Calculated properties

| Crystal | Symmetry | Case | Method | Remark | Conduction-band effective mass [m_0] | experiment |
|---|---|---|---|---|---|---|
| Hf2ZrS6 | - | sheet | PBEsol | doubtful | 0.43 | - |
| AlB3N2P2 | Pmm2 | - | PBEsol+D3(BJ) | - | 0.49 | - |
| ScGe2SbS5 | - | two-dimensional (2D) nanosheet | GLLB-SC | doubtful: the result may have an error that comes from the set-up or the analysis | 1.89 | - |
| rhombohedral GaBP2 | R3m | - | PBEsol | - | 0.31 | - |
| trigonal ZnBe5Hg3Cd3S12 | P31m | biaxial ε_∥ = -4.5%, (0001) plane | PBE | - | 0.13 | - |
| β-SiBr4 | - | ε_[001] = +1.5%, uniaxial | r2SCAN+D3(BJ) | - | 0.73 | - |
| monoclinic AlInSe3 | Cm | - | r2SCAN | - | 0.14 | - |
| cubic TiO2 | Fd-3m | - | GLLB-SC | - | 1.15 | TiO2 (anatase, I41/amd): electron mass = 1 m_e (approximate) |
| GaBN2 | R3m | at 10 GPa | MS2 | - | 0.43 | - |
| orthorhombic SiO2 | Fddd | biaxial ε_∥ = +1%, (001) plane | PBEsol | - | 0.52 | SiO2 (amorphous): electron mass = 0.5 m_e (film, tunnelling effective mass, thermally grown thin oxide, Fowler-Nordheim tunnelling) |
| La2GaAlO6 | P4/mcc | - | PBE+D3(BJ) | - | 0.61 | - |
| tetragonal HgPbS2 | P-4m2 | - | PBE | - | 0.28 | - |